Computed values

Within harmonic transition-state theory on RPBE//rev-vdW-DF2, the reaction Al(CH3)3* → Al(CH3)2* + CH3* on Al/Ni-terminated NiAl(110) precovered with 3.2 CH2CHCH2 per nm² (surface cell area 0.94 nm²) (remark: the saddle has no imaginary mode on a rigid slab; may be too fast, as any rise to the separated fragments isn't counted; the reactant is unbound in this method, so this means little) is found to have a log₁₀ of the forward rate constant k_f (s⁻¹) at 200 °C of 5.4, a log₁₀ of the forward rate constant k_f (s⁻¹) at 300 °C of 6.4 and a log₁₀ of the forward rate constant k_f (s⁻¹) at 400 °C of 7.1.
Within harmonic transition-state theory on optB88-vdW//rev-vdW-DF2, the reaction Sc(CH3NC(CH3)NCH2)Cp2* → ScCp2* + CH3NC(CH3)NCH2* on Al/Sc-terminated Al3Sc(111) (remark: the same calculation in rev-vdW-DF2 missed its lab check on barriers; the barrier may be far too high, as the path may not begin at the reactant's lowest pose) is found to have a log₁₀ of the forward rate constant k_f (s⁻¹) at 200 °C of 5.8, a log₁₀ of the forward rate constant k_f (s⁻¹) at 300 °C of 6.7, a log₁₀ of the forward rate constant k_f (s⁻¹) at 400 °C of 7.4 and a log10 of the reverse reaction rate per site in s⁻¹ at unit coverages and 300 °C of 3.8.
Within harmonic transition-state theory on RPBE//rev-vdW-DF2, the loss of one O atom from adsorbed N2O to the Ru(0001) surface, leaving N2* and O*, at a CO precoverage of 7.9 per nm² (surface cell area 1.02 nm²) (remark: the reactant is unbound in this method, so this means little) is found to have a log₁₀ of the forward rate constant k_f (s⁻¹) at 200 °C of 7.5, a log₁₀ of the forward rate constant k_f (s⁻¹) at 300 °C of 8.5 and a log₁₀ of the forward rate constant k_f (s⁻¹) at 400 °C of 9.2.
Within harmonic transition-state theory on RPBE//rev-vdW-DF2, the surface reaction Mo(CH3)Cl3_ads → MoCl3_ads + CH3_ads over Mo(111) (remark: only an estimate, as no saddle converged; further bonds break past the saddle) is found to have a log₁₀ of the forward rate constant k_f (s⁻¹) at 200 °C of 13.0, a log₁₀ of the forward rate constant k_f (s⁻¹) at 300 °C of 13.1, a log₁₀ of the forward rate constant k_f (s⁻¹) at 400 °C of 13.1 and a log10 of the reverse reaction rate per site in s⁻¹ at unit coverages and 300 °C of 4.3.
Within harmonic transition-state theory on optB88-vdW//rev-vdW-DF2, SiH4* dissociation to SiH3* + H* on Cl/Rh(111) with 4.0 Cl atoms/nm² (surface cell area 1.01 nm²) (remark: the same calculation in rev-vdW-DF2 missed its lab check on clean surfaces' barriers; an adsorbed state may be short-lived; it may split as it lands; no saddle was found on the path; further bonds break past the saddle) is found to have a log₁₀ of the forward rate constant k_f (s⁻¹) at 200 °C of 12.2, a log₁₀ of the forward rate constant k_f (s⁻¹) at 300 °C of 12.4 and a log₁₀ of the forward rate constant k_f (s⁻¹) at 400 °C of 12.6.
Within harmonic transition-state theory on rev-vdW-DF2, the surface reaction NH3(ads) + Cl(ads) → NH2(ads) + HCl(ads) on Si-terminated TiSi(210) (lattice parameters b < c < a) (remark: this method missed its lab check on barriers; a lower minimum lies just before the saddle) is found to have a common logarithm of the rate constant of the forward reaction in s⁻¹ per site, at 200 °C and unit coverages of -3.9, a common logarithm of the rate constant of the forward reaction in s⁻¹ per site, at 300 °C and unit coverages of -0.8 and a common logarithm of the rate constant of the forward reaction in s⁻¹ per site, at 400 °C and unit coverages of 1.3.
Within harmonic transition-state theory on optB88-vdW//rev-vdW-DF2, the surface reaction CCHCHCO_ads → CHCHC_ads + CO_ads over Ni(111) (remark: the same calculation in rev-vdW-DF2 missed its lab check on barriers) is found to have a log₁₀ of the forward rate constant k_f (s⁻¹) at 200 °C of 6.8, a log₁₀ of the forward rate constant k_f (s⁻¹) at 300 °C of 7.9, a log₁₀ of the forward rate constant k_f (s⁻¹) at 400 °C of 8.7 and a log10 of the reverse reaction rate per site in s⁻¹ at unit coverages and 300 °C of 2.1.
the reaction TiHCpCl2* + H* → TiCpCl2* + H2* on Al-terminated Al3Ti(110) was studied in harmonic transition-state theory on r2SCAN+rVV10//rev-vdW-DF2 (remark: the same calculation in rev-vdW-DF2 missed its lab check on barriers; may include the slab's own magnetism; no saddle, and the path may rise further), where its common logarithm of the rate constant of the forward reaction in s⁻¹ per site, at 200 °C and unit coverages equals 4.6, its common logarithm of the rate constant of the forward reaction in s⁻¹ per site, at 300 °C and unit coverages equals 6.0, its common logarithm of the rate constant of the forward reaction in s⁻¹ per site, at 400 °C and unit coverages equals 7.0 and its log10 of the reverse reaction rate per site in s⁻¹ at unit coverages and 300 °C equals 6.0.
Within harmonic transition-state theory on rev-vdW-DF2, the elementary step SiClI3* + * → SiI3* + Cl* on NiSi2(111) with Si termination (remark: this method missed its lab check on barriers; a lower path, on which other bonds change too, may exist) is found to have a log₁₀ of the forward rate constant k_f (s⁻¹) at 200 °C of 5.9, a log₁₀ of the forward rate constant k_f (s⁻¹) at 300 °C of 7.2, a log₁₀ of the forward rate constant k_f (s⁻¹) at 400 °C of 8.1, a log10 of the reverse reaction rate per site in s⁻¹ at unit coverages and 300 °C of -4.0 and a log10 γ at 300 °C, γ = reaction probability per gas-surface collision of -4.4.
Within harmonic transition-state theory on RPBE//rev-vdW-DF2, the NH3 + O → NH2 + OH reaction with all species adsorbed on Al/Rh-terminated RhAl(110) is found to have a common logarithm of the rate constant of the forward reaction in s⁻¹ per site, at 200 °C and unit coverages of 4.2, a common logarithm of the rate constant of the forward reaction in s⁻¹ per site, at 300 °C and unit coverages of 5.5, a common logarithm of the rate constant of the forward reaction in s⁻¹ per site, at 400 °C and unit coverages of 6.5 and a log10 of the reverse reaction rate per site in s⁻¹ at unit coverages and 300 °C of 9.3.
Within harmonic transition-state theory on r2SCAN+rVV10//rev-vdW-DF2, the elementary step CH3CHO* + * → CH3CO* + H* on RuAl(100) with Al termination (remark: the same calculation in rev-vdW-DF2 missed its lab check on barriers) is found to have a log₁₀ of the forward rate constant k_f (s⁻¹) at 200 °C of 6.4, a log₁₀ of the forward rate constant k_f (s⁻¹) at 300 °C of 7.6, a log₁₀ of the forward rate constant k_f (s⁻¹) at 400 °C of 8.4, a log10 of the reverse reaction rate per site in s⁻¹ at unit coverages and 300 °C of 9.7 and a log10 γ at 300 °C, γ = reaction probability per gas-surface collision of 0.0.
the surface dissociation step N(CH3)2* + * → CH3NCH2* + H* on Hf/N-terminated HfN(100) was studied in harmonic transition-state theory on optB88-vdW//rev-vdW-DF2 (remark: the same calculation in rev-vdW-DF2 missed its lab check on barriers; the program warned about an electronic state; the barrier may be too low, as DFT didn't follow the whole path), where its log₁₀ of the forward rate constant k_f (s⁻¹) at 200 °C equals 4.5, its log₁₀ of the forward rate constant k_f (s⁻¹) at 300 °C equals 5.8, its log₁₀ of the forward rate constant k_f (s⁻¹) at 400 °C equals 6.7 and its log10 of the reverse reaction rate per site in s⁻¹ at unit coverages and 300 °C equals 5.6.
the reaction SiH3N(CH3)2* → N(CH3)2* + SiH3* on Si-terminated CoSi2(111) was studied in harmonic transition-state theory on rev-vdW-DF2 (remark: this method missed its lab check on barriers; the surface itself rearranges; only an estimate, as no saddle converged), where its log₁₀ of the forward rate constant k_f (s⁻¹) at 200 °C equals 6.2, its log₁₀ of the forward rate constant k_f (s⁻¹) at 300 °C equals 7.4, its log₁₀ of the forward rate constant k_f (s⁻¹) at 400 °C equals 8.3, its log10 of the reverse reaction rate per site in s⁻¹ at unit coverages and 300 °C equals 2.5 and its log10 γ at 300 °C, γ = reaction probability per gas-surface collision equals -2.6.
the Ti(CH2)* ⟶ Ti* + CH2* dissociation on the mixed N/Ti-terminated (100) facet of TiN was studied in harmonic transition-state theory on optB88-vdW//rev-vdW-DF2 (remark: the same calculation in rev-vdW-DF2 missed its lab check on barriers), where its log₁₀ of the forward rate constant k_f (s⁻¹) at 200 °C equals -9.1, its log₁₀ of the forward rate constant k_f (s⁻¹) at 300 °C equals -5.5, its log₁₀ of the forward rate constant k_f (s⁻¹) at 400 °C equals -3.0 and its log10 of the reverse reaction rate per site in s⁻¹ at unit coverages and 300 °C equals 10.7.
the elementary step Ta(CH3)Cl4* + * → TaCl4* + CH3* on Al-terminated Al3Ta(110) was studied in harmonic transition-state theory on RPBE//rev-vdW-DF2, where its log₁₀ of the forward rate constant k_f (s⁻¹) at 200 °C equals 4.8, its log₁₀ of the forward rate constant k_f (s⁻¹) at 300 °C equals 5.9 and its log₁₀ of the forward rate constant k_f (s⁻¹) at 400 °C equals 6.8.
Within harmonic transition-state theory on rev-vdW-DF2, bond cleavage in MoOBr2* yielding MoBr2* and O* on the Mo/N-terminated (001) facet of β-phase Mo2N (remark: this method missed its lab check on barriers) is found to have a log₁₀ of the forward rate constant k_f (s⁻¹) at 200 °C of 4.1, a log₁₀ of the forward rate constant k_f (s⁻¹) at 300 °C of 5.7, a log₁₀ of the forward rate constant k_f (s⁻¹) at 400 °C of 6.7 and a log10 of the reverse reaction rate per site in s⁻¹ at unit coverages and 300 °C of 7.4.